Simulation summary

Task: estimate the ωB97M-V//r²SCAN+rVV10 result for the reaction Hf* + Htfac(g) → Hf(tfac)* + H* (on O) (tfac = trifluoroacetylacetonate) at a top Hf atom (originally bonded to 5 O) on bare amorphous HfO2 (1.19 nm² cell) (remark: not checked against measurements; one patch of a glass that a learned potential made).
Answer: reaction energy of the ligand's uptake -3.45 eV

Q: What does r²SCAN-D4//ωB97X-D3(BJ) give for the electron-induced loss of a singly charged fluorine cation from gas-phase TiFCl3 leaving neutral TiCl3 and 2 free electrons (remark: not checked against measurements)?
A: The thermochemical onset at 0 K is 23.29 eV.

Task: estimate the optB88-vdW//rev-vdW-DF2 result for the decomposition of surface-bound HCOOH to surface-bound CHOH and oxygen adatom on Co(0001) (remark: the same calculation in rev-vdW-DF2 missed its lab check; the barrier may be far too high, as the path may not begin at the reactant's lowest pose).
Answer: forward activation barrier from the adsorbed reactant 0.76 eV and saddle-point energy with respect to the gaseous reactant 0.08 eV

Task: estimate the r2SCAN meta-GGA result for a Ga atom (bonded to 5 O; 3.67 Å from the defect) at an O vacancy holding two H (charge 0; as two H on metals; the missing O was bonded to 1 In and 2 Ga; nearest metals Ga at 2.1 Å, Ga at 2.4 Å, In at 2.5 Å, Ga at 2.9 Å and Ga at 3.3 Å) in a-In–Ga–Zn–O with cation ratio In:Ga:Zn = 1:4:1 (remark: such values missed their lab check; a learned potential made the glass).
Answer: C_Q(⁷¹Ga) -12.7 MHz and η_Q 0.73

Q: What does HSE06 on r²SCAN geometries give for a Zn atom (bonded to 4 O at 1.90 to 2.13 Å) in InGaZnO4 (amorphous, low density, 5.24 g/cm³) (melt-quench model no. 5, without defects) (remark: such values missed their lab check; a learned potential made the glass)?
A: The ⁶⁷Zn quadrupolar coupling constant C_Q is -21.2 MHz.

Task: estimate the optB88-vdW//rev-vdW-DF2 result for CHCHCH* → C2H2* + CH* on Si-terminated IrSi(011) (b < a < c) (remark: not checked against measurements).
Answer: energy change of the surface reaction, each species adsorbed on its own 1.24 eV

Q: What does harmonic transition-state theory on optB88-vdW//rev-vdW-DF2 give for H transfer from H2O2* to hfac* to form Hhfac* and OOH* on the Ir(111) surface (Hhfac: hexafluoroacetylacetone (enol), hfac: hexafluoroacetylacetonate) (remark: the same calculation in rev-vdW-DF2 missed its lab check on barriers)?
A: The base-10 logarithm of the per-site reverse rate constant in s⁻¹ at 300 °C and unit coverages is 12.7.

Q: What does HSE06 on r²SCAN geometries give for a Ga atom (bonded to 4 O; 2.83 Å from the defect) at an O vacancy (charge +2; the missing O was bonded to 2 Ga and 1 Zn; nearest metals Zn at 2.1 Å, Ga at 2.3 Å, Ga at 2.8 Å, Zn at 3.1 Å and In at 3.1 Å) in a-In–Ga–Zn–O with cation ratio In:Ga:Zn = 2:1:2 (remark: such values missed their lab check; a learned potential made the glass)?
A: The C_Q(⁷¹Ga) is 29.4 MHz.

Task: estimate the scalar-relativistic r²SCAN result for the isolated neutral Co–Pt diatomic system (lowest electronic state found, unrestricted calculation).
Answer: total spin squared ⟨S²⟩ at an interatomic distance of 1.4 Å 3.76, total spin squared ⟨S²⟩ at an interatomic distance of 1.5 Å 3.77, total spin squared ⟨S²⟩ at an interatomic distance of 1.6 Å 3.77, total spin squared ⟨S²⟩ at an interatomic distance of 1.8 Å 3.78 and total spin squared ⟨S²⟩ at an interatomic distance of 2 Å 3.79

Q: What does harmonic transition-state theory on RPBE//rev-vdW-DF2 give for the reaction Ru(CH2CHCHCH2)(PhEt)* → Ru(cyclo[C(CHCH3)CHCHCHCHCH])(CH2CHCHCH2)* + H* on Ru(0001) precovered with 0.6 PhEt per nm² (1.59 nm² cell, PhEt: ethylbenzene) (remark: may be too fast, as any rise to the separated fragments isn't counted)?
A: The log10(s_r) at 300 °C, with s_r the reactive sticking coefficient without blocking by the layer is -12.0.

Q: What does r²SCAN+rVV10 give for the band of the O-H stretch of hydrogen-bonded OH bonded to two Al (the lower in wavenumber of 2 such; one mode per cell) at the reacting site after the step O-H* + SiMe3(NMe2) → O-SiMe3* + HNMe2 on hydroxylated α-Al2O3(0001) with a bridging OH density of 15.3 nm⁻² (supercell cross-section 1.4 nm²) (remark: such values missed their lab check in r2SCAN+rVV10; the product may have lower forms)?
A: The harmonic frequency ω is 3701 1/cm and the harmonic wavenumber ν̃ of the deuterated analogue (D instead of H) is 2693 1/cm.

Q: What does r²SCAN+rVV10 give for bulk hcp Ti (stress-free) (remark: not checked against measurements)?
A: The lattice constant a is 2.927 Å and the lattice constant c is 4.626 Å.